- WPd6Al [P4/mmm, No. 123]: DFT-r2SCAN μ0M 0.064 T, spin polarization P at the Fermi energy 34 %
- Zr4Ir7Ga6 [Im-3m]: DFT-r2SCAN μ0M 0.035 T, spin polarization P at the Fermi energy 9 %
- CeAu2In4 [Pnma, No. 62]: DFT-r2SCAN μ0M 0.038 T, spin polarization P at the Fermi energy 7 %
- Hf2Ir3Sn2 [R3m]: DFT-r2SCAN μ0M 0.086 T, spin polarization P at the Fermi energy 76 %
- Fr2VBr6 [I4/mmm, No. 139]: r²SCAN+U+rVV10 μ0M 0.038 T
- CrAsSe3 [Pnma]: r²SCAN+rVV10 μ0M 0.31 T
- Pd14PtIn [Amm2]: DFT-r2SCAN μ0M 0.20 T, spin polarization P at the Fermi energy -58 %
- SrCa2Y [P4/mmm, No. 123]: DFT-r2SCAN μ0M 0.045 T, spin polarization P at the Fermi energy 22 %